Simulation summary

At the hybrid DFT (HSE06) level, triclinic Cu2Fe3Nb(PO4)6 (P1) shows a computed Eg (direct) of 3.08 eV.
At the hybrid DFT (HSE06) level, Rb2KAgF6 (I4/m) shows a computed Eg (direct) of 3.08 eV.
According to GW (G0W0@r2SCAN), rhombohedral Bi6O8S (R-3) has a computed Eg (direct) of 3.39 eV, a quasiparticle renormalization factor Z at the VBM of 0.76, a quasi-particle pole strength at the conduction band bottom of 0.81, a computed band gap with SOC of 2.90 eV and a computed lowest direct bandgap including spin-orbit interaction of 3.16 eV.
At the GW (G0W0@r2SCAN) level, hexagonal Bi2Si3O9 (P6_3/m) shows a computed Eg (direct) of 6.15 eV, a quasiparticle renormalization factor Z at the VBM of 0.79, a quasi-particle pole strength at the conduction band bottom of 0.84, a computed band gap with SOC of 5.83 eV and a computed lowest direct bandgap including spin-orbit interaction of 5.83 eV.
At the GW (G0W0@r2SCAN) level, Ba4Ti3O10 (I4/mmm) shows a computed Eg (direct) of 3.62 eV, a quasiparticle renormalization factor Z at the VBM of 0.73, a quasi-particle pole strength at the conduction band bottom of 0.74, a computed band gap with SOC of 3.43 eV and a computed lowest direct bandgap including spin-orbit interaction of 3.57 eV.
According to hybrid DFT (HSE06), rhombohedral YCd2SbO6 (R3) has a computed Eg (direct) of 3.51 eV, a computed band gap with SOC of 3.50 eV and a computed lowest direct bandgap including spin-orbit interaction of 3.50 eV.
At the hybrid DFT (HSE06) level, cubic magnesium zirconium sulfide (Mg6ZrS8) (Fm-3m) shows a computed Eg (direct) of 3.04 eV and a computed band gap with SOC of 2.96 eV.
As measured, Rb3Bi2Br9 (orthorhombic, Pnma) has a band gap of 2.62 eV. At the r2SCAN+rVV10 level, monoclinic rubidium bismuth bromide (Rb3Bi2Br9) (P2_1/c) shows a computed Eg (direct) of 3.15 eV and a computed band gap with SOC of 2.23 eV.
According to hybrid DFT (HSE06), FeSc2NpO8 (Cmmm) has a computed Eg (direct) of 2.50 eV and a computed band gap with SOC of 2.30 eV.
At the r2SCAN+rVV10 level, cubic Cs2B12Cl12 (Fm-3) shows a computed Eg (direct) of 3.99 eV.
At the hybrid DFT (HSE06) level, orthorhombic lithium lanthanum protactinium nitride (LiLaPaN3) (Cmcm) shows a computed Eg (direct) of 2.59 eV, a computed band gap with SOC of 1.80 eV and a computed lowest direct bandgap including spin-orbit interaction of 2.31 eV.
At the hybrid DFT (HSE06) level, monoclinic promethium terbium indium selenide (Pm2TbIn3Se6) (C2/m) (remark: 4f levels left out) shows a computed Eg (direct) of 1.72 eV.
In experiments on BaTa2O6 (orthorhombic), the band gap is 4.1 eV. In experiments on BaTa2O6 (tetragonal, P4/mbm), the band gap is 3.8 eV. According to hybrid DFT (HSE06), BaTa2O6 (C2/m) has a computed Eg (direct) of 5.73 eV, a computed band gap with SOC of 5.58 eV and a computed lowest direct bandgap including spin-orbit interaction of 5.72 eV.
At the DFT (r2SCAN) level, rhombohedral sodium iridium oxide (Na6IrO6) (R-3) shows a computed Eg (direct) of 1.18 eV and a computed band gap with SOC of 0.94 eV.
At the r2SCAN+rVV10 level, CrUSe4 (P2/m) shows a computed Eg (direct) of 0.81 eV and a computed band gap with SOC of 0.54 eV.
According to r2SCAN+rVV10, triclinic C30H16N4 (P-1) has a computed Eg (direct) of 0.66 eV.
According to hybrid DFT (HSE06), trigonal Tl2Sn(PO4)2 (P-3) has a computed Eg (direct) of 5.05 eV, a computed band gap with SOC of 4.80 eV and a computed lowest direct bandgap including spin-orbit interaction of 4.90 eV.
According to hybrid DFT (HSE06), orthorhombic potassium lithium cadmium bromide (K2LiCdBr5) (Cmc2_1) has a computed Eg (direct) of 4.20 eV, a computed band gap with SOC of 4.06 eV and a computed lowest direct bandgap including spin-orbit interaction of 4.06 eV.
At the hybrid DFT (HSE06) level, hexagonal strontium platinum oxide (SrPtO3) (P6_3mc) shows a computed Eg (direct) of 3.80 eV, a computed band gap with SOC of 3.53 eV and a computed lowest direct bandgap including spin-orbit interaction of 3.65 eV.
At the hybrid DFT (HSE06) level, GdDyH2I4 (P-6m2) (remark: 4f levels left out) shows a computed Eg (direct) of 3.84 eV.
According to hybrid DFT (HSE06), tetragonal cesium iridium oxide (Cs4IrO5) (I4) has a computed Eg (direct) of 2.44 eV.
At the hybrid DFT (HSE06) level, orthorhombic Cs2RuCl2F4 (Fmmm) shows a computed Eg (direct) of 2.27 eV.
At the hybrid DFT (HSE06) level, monoclinic V3SBr7 (Cm) shows a computed Eg (direct) of 2.12 eV.
According to hybrid DFT (HSE06), Cs2Hg(CO3)2 (C2/m) has a computed Eg (direct) of 2.59 eV, a computed band gap with SOC of 2.53 eV and a computed lowest direct bandgap including spin-orbit interaction of 2.57 eV.